DFT results

V2MoWO10 [P-4] / r2SCAN+D3(BJ) (remark: not the ground state) / net magnetic moment: 0.14 μB/atom
Pd₃Rh [Pm3̄m, cubic] / DFT (PBEsol) (remark: doubtful) / mean Fermi velocity: 2.612 10⁵ m/s
CaIn₂S₄ (calcium indium sulfide) [Cccm, orthorhombic], constrained to the CaGa₂S₄ lattice / HSE06 hybrid DFT / calculated smallest direct gap: 3.191 eV; vs experiment: unstrained CaIn2S4 (Fd-3m): optical gap 2.03 eV (powder, direct, hydrothermal microspheres, UV-Vis DRS Tauc plot)
ordered Sc₀.₅Ga₀.₅N [P4/nmm, tetragonal], constrained to the ScInN₂ lattice / HSE06 hybrid DFT / calculated smallest direct gap: 1.870 eV